According to r²SCAN-D4//ωB97X-D3(BJ), gaseous RhF(NH2) (name: amidofluororhodium) (remark: a ground state's spin is unsure) has a ΔE<sub>elec</sub> (doublet − quartet) of 0.13 eV. According to ωB97M-V//ωB97X-D3(BJ), gaseous MoOCl (name: chlorooxomolybdenum) (remark: the doublet is spin-contaminated, so the true gap may differ much) has a ΔE<sub>elec</sub> (doublet − quartet) of 0.39 eV.